At the r2SCAN+rVV10 level, a (100)-oriented surface of IrPS [P213, no. 198] shows a surface energy of 1.96 J/m².